Simulation summary

initially bare bixbyite In2O3(111), after adsorbing 3.4 HBr per nm², reaction HBr(g) → HBr(surface, split or whole), 1.78 nm² cell | HSE06//r²SCAN+rVV10 (remark: not checked against measurements) | average reaction energy from zero to this coverage -1.96 eV | mean ΔE_rxn from 1.7 nm⁻² up to this coverage -1.39 eV
rearranged form of amorphous HfO2 with F, after replacing 0.8 O per nm² by 2 F each, reaction O(surface) + 2 HF(g) → 2 F(surface) + H2O(g), 1.20 nm² cell | (RPA+rSE)@PBEsol//r²SCAN+rVV10 (remark: not checked against measurements; one patch of a glass that a learned potential made; rSE may overbind here) | average reaction energy from zero to this coverage -1.77 eV
rearranged form of bare β-Si3N4(0001), after replacing 2 N by 3 O at 0.7 places per nm², reaction 2 N(surface) + 3 H2O(g) → 3 O(surface) + 2 NH3(g), cell area 1.50 nm² | rev-vdW-DF2//r²SCAN+rVV10 (remark: not checked against measurements; its edge-sharing tetrahedra may be unusually reactive) | average reaction energy from zero to this coverage -4.36 eV
Cl adsorbed on clean Ru(0001), coverage 1.3 nm⁻², reaction Cl(g) → Cl(surface), cell area 0.76 nm² | rev-vdW-DF2//r²SCAN+rVV10 (remark: r2SCAN+rVV10 missed its lab check) | average reaction energy from zero to this coverage -3.96 eV
OH-covered am-InGaZnO4 in a rearranged geometry, with 1.7 × 10¹⁴ OH/cm² replaced by Cl, reaction OH(surface) + 1/2 Cl2(g) → Cl(surface) + 1/2 O2(g) + 1/2 H2(g), cell area 1.16 nm² | rev-vdW-DF2//r²SCAN+rVV10 (remark: not checked against measurements; one patch of a glass that a learned potential made) | average reaction energy from zero to this coverage 0.78 eV
initially clean anatase TiO2(101) after substitution of 2.6 O atoms per nm², each by 2 Br, reaction O(surface) + 2 HBr(g) → 2 Br(surface) + H2O(g), cell area 1.16 nm² | r²SCAN+rVV10 (remark: not checked against measurements) | average reaction energy from zero to this coverage -1.13 eV | mean ΔE_rxn from 1.7 nm⁻² up to this coverage -1.18 eV
silicon (100) surface, initially bare with p(2×2) buckled dimers, with 13.5 × 10¹⁴ H atoms/cm² adsorbed, reaction H(g) → H(surface), cell area 1.18 nm² | RPBE//r²SCAN+rVV10 (remark: r2SCAN+rVV10 missed its lab check on metals; a rebuilt layer, which a real surface needn't reach) | average reaction energy from zero to this coverage -2.69 eV
initially bare Al(110), after adsorbing 4.4 Br per nm², reaction Br(g) → Br(surface), 0.90 nm² cell | rev-vdW-DF2//r²SCAN+rVV10 (remark: r2SCAN+rVV10 missed its lab check) | average reaction energy from zero to this coverage -3.23 eV